We ran r²SCAN molecular dynamics on one impact of a neutral 25 eV Ar atom on initially bare monoclinic HfO2(-111), after adding 10.7 HF per nm² (perpendicular incidence, aimed 0.1 Å off the highest Hf atom, path 1.08 Å from F (1.5 Å above the top) and 1.79 Å from F (0.9 Å above the top), substrate at 0 K, at maximum force on the projectile) (remark: the total energy wasn't well conserved; one trajectory, not a mean) and found that its kinetic energy of the projectile is 2.05 eV.